DFT results

According to LAK, AuSbSe2 (R-3m) has a DOS near E_F (about ±0.2 eV) of 0.285 states/eV per atom and an average electron speed at the Fermi level of 6.546 10⁵ m/s.
According to LDA, Ti2VWN2 (P4mm) has a DOS near E_F (about ±0.2 eV) of 0.652 states/eV per atom.
At the HISS level, Mg3Sc4Hf (P4/mmm, #123) shows a DOS near E_F (about ±0.2 eV) of 0.572 states/eV per atom.
At the optPBE-vdW level, SrRh2B2N (I4/mmm) shows a DOS near E_F (about ±0.2 eV) of 0.257 states/eV per atom, a Hill-averaged shear modulus G_H of 67.71 GPa, a polycrystalline Young's modulus (Hill) of 179.2 GPa, a C11 of 214.9 GPa, a C12 of 162.9 GPa and a C13 of 116.0 GPa.
According to LDA (VWN), Y2IrNi3 (R-3m, #166) has a DOS near E_F (about ±0.2 eV) of 0.922 states/eV per atom.
According to r²SCAN+SOC, Ti3Ru (Immm) (+1% biaxial strain in the (001) plane) has a DOS near E_F (about ±0.2 eV) of 1.010 states/eV per atom and an average electron speed at the Fermi level of 2.698 10⁵ m/s.
At the optPBE-vdW level, CuAl4 (R-3m, #166) shows a DOS near E_F (about ±0.2 eV) of 0.377 states/eV per atom.
At the r2SCAN level, Zn3CoN (P4/mmm, #123) shows a DOS near E_F (about ±0.2 eV) of 0.264 states/eV per atom, a spin polarization P close to the Fermi level of -16.29 % and a highest spin magnetic moment among all atomic sites of 0.908 Bohr magnetons.
According to PBEsol, ZrNiCdAl (P-6m2, #187) has a DOS near E_F (about ±0.2 eV) of 0.430 states/eV per atom, a Hill-averaged shear modulus G_H of 58.22 GPa, a polycrystalline Young's modulus (Hill) of 151.1 GPa, a C11 of 197.8 GPa, a C12 of 97.98 GPa and a C13 of 77.53 GPa.
According to MS2, ScRh3B2 (P6/mmm, #191) (at the lattice parameters of YRh3B2) has a DOS near E_F (about ±0.2 eV) of 0.428 states/eV per atom.
At the OFR2 level, MgZr4InC2 (P-6m2, #187) shows a DOS near E_F (about ±0.2 eV) of 0.589 states/eV per atom.
According to vdW-DF-cx, Ce2Ru2Zn (Immm) (on the lattice of La2Ru2Zn) has a DOS near E_F (about ±0.2 eV) of 2.002 states/eV per atom.
According to AM05, Zr2ReRh (P4/mmm, #123) has a DOS near E_F (about ±0.2 eV) of 0.294 states/eV per atom.
According to LDA, RbAgInF6 (C2, #5) (remark: doubtful: the average over energy may be far from the value at the Fermi level itself, and can even change the other way) has a DOS near E_F (about ±0.2 eV) of 0.767 states/eV per atom.
According to r2SCAN, Sc4PdNi2Cu (R-3m) (+1.5% shear strain between [0001] and [1-100]) has a DOS near E_F (about ±0.2 eV) of 0.622 states/eV per atom, an energy difference ΔE with respect to the unstrained lattice of 0.570 meV per atom and a τ of 0.724 GPa.
At the PBEsol level, WNb (P21/m, #11) (at the lattice parameters of TaNb) shows a DOS near E_F (about ±0.2 eV) of 0.760 states/eV per atom, an average electron speed at the Fermi level of 5.541 10⁵ m/s, an orientationally averaged unscreened plasma frequency of 7.230 eV and an orientationally averaged ρλ figure of merit of 7.355 10⁻¹⁶ Ω m².
At the r2SCAN level, Lu4Ti2MgZnN2 (I4/mmm) (on the lattice of Sc4Ti2MgZnN2) shows a DOS near E_F (about ±0.2 eV) of 0.496 states/eV per atom.
At the rMS-RPBEl level, La2Bi (I4/mmm, #139) shows a DOS near E_F (about ±0.2 eV) of 1.334 states/eV per atom.
At the AM05 level, Zr3In2Ga (P4/mmm) shows a DOS near E_F (about ±0.2 eV) of 0.729 states/eV per atom.
According to OFR2, BaZnSn (C2/m, #12) has a DOS near E_F (about ±0.2 eV) of 0.150 states/eV per atom.
At the HSE06 level, AgCu (I41/amd, #141) shows a DOS near E_F (about ±0.2 eV) of 0.225 states/eV per atom and an average electron speed at the Fermi level of 14.99 10⁵ m/s.
At the AM05 level, TaMo (Cmme, #67) shows a DOS near E_F (about ±0.2 eV) of 0.664 states/eV per atom and an average electron speed at the Fermi level of 6.077 10⁵ m/s.
At the TM level, HfTiMoNi (P4mm, #99) shows a DOS near E_F (about ±0.2 eV) of 0.877 states/eV per atom and an average electron speed at the Fermi level of 3.323 10⁵ m/s.
According to rev-vdW-DF2, LaAgPb (P63mc, #186) has a DOS near E_F (about ±0.2 eV) of 0.200 states/eV per atom.
At the N12-SX level, MoMn2Si (Fm-3m, #225) shows a DOS near E_F (about ±0.2 eV) of 0.180 states/eV per atom and an average electron speed at the Fermi level of 2.125 10⁵ m/s.
According to PBEsol, Mg2WRh3 (P4/mmm, #123) has a DOS near E_F (about ±0.2 eV) of 0.624 states/eV per atom, an orientationally averaged unscreened plasma frequency of 5.959 eV, an in-plane Drude plasma frequency of 6.125 eV, a ħω_p,c of 5.614 eV, an orientationally averaged ρλ figure of merit of 8.008 10⁻¹⁶ Ω m² and a basal-plane ρλ of 7.576 10⁻¹⁶ Ω m².
According to r2SCAN, TaNbMoP3 (R3, #146) has a DOS near E_F (about ±0.2 eV) of 0.404 states/eV per atom.
At the HSE06 level, ZnPSe (Pmn21, #31) (at the lattice parameters of CoPSe) shows a DOS near E_F (about ±0.2 eV) of 0.288 states/eV per atom.
In experiments on unstrained Fe3Sn (D0_19, P63/mmc), the ordered moment is 2.27 μB (for Fe, 77 K). According to r2SCAN, D019 Fe3Sn (P63/mmc, #194) (ε_biax = -2.4% in the (0001) plane) has a DOS near E_F (about ±0.2 eV) of 0.523 states/eV per atom, a spin polarization P close to the Fermi level of -30.48 %, a highest spin magnetic moment among all atomic sites of 2.744 Bohr magnetons, an energy difference ΔE with respect to the unstrained lattice of 13.48 meV per atom and a mean in-plane stress (negative in compression) of -6.629 GPa.
According to LDA, cubic perovskite barium metaplumbate has a DOS near E_F (about ±0.2 eV) of 0.447 states/eV per atom.
According to LDA, PtAu2Zn (I-4m2) has a DOS near E_F (about ±0.2 eV) of 0.251 states/eV per atom and an average electron speed at the Fermi level of 10.30 10⁵ m/s.
According to r²SCAN+rVV10+SOC, SrGa3Al (I4mm, #107) has a DOS near E_F (about ±0.2 eV) of 0.196 states/eV per atom.